Crystal, Symmetry, Theory, Result
monoclinic AgCu(NH3)4(SCN)3, C2/m, r2SCAN+rVV10, N–H nearest-neighbor distance 1.02 angstrom; C–N nearest-neighbor distance 1.17 angstrom; C–S nearest-neighbor distance 1.63 angstrom; Cu–N nearest-neighbor distance 2.02 angstrom; Ag–S nearest-neighbor distance 2.56 angstrom
Cu3ZnV4O14, P1, r²SCAN, "n-type DOS effective mass 3.4 m_e; N_C (300 K) 1.6e+20 cm⁻³; ΔE to next CB (same spin) 0.07 eV; energy offset to the CBM of the other spin channel 0.07 eV; hole effective mass 7.5 m_e; m*_DOS,h 5.3 m_e"
monoclinic SrBeGe2O6, C2/c, r²SCAN, energy offset between the first and second valence bands 0.00 eV
C14H26CuO20S2, P-1, r2SCAN+rVV10, effective density of states at the valence band edge at 300 K 1.2e+21 cm⁻³; separation of the two highest valence bands in the VBM spin channel 0.00 eV; separation of the valence-band edges of the two spin channels 0.00 eV
hexagonal Ru4Ir3, P6_3/m, r²SCAN, imaginary dielectric function ε_2 (interband only) at 3 eV 30; imaginary dielectric function ε_2 (interband only) at 5 eV 8.7
cubic Fr2RbAsCl6, Fm-3m, HSE06, calculated min. direct gap 4.29 eV; calculated fundamental gap including spin–orbit effects 4.25 eV; calculated lowest direct energy gap with spin–orbit effects 4.25 eV
monoclinic RaSr5O6, C2/m, HSE06, calculated min. direct gap 4.32 eV; calculated fundamental gap including spin–orbit effects 4.19 eV; calculated lowest direct energy gap with spin–orbit effects 4.22 eV
tetragonal SrNi4Si6, I-42m, r²SCAN, average interband ε₂ between 800 and 2500 nm 33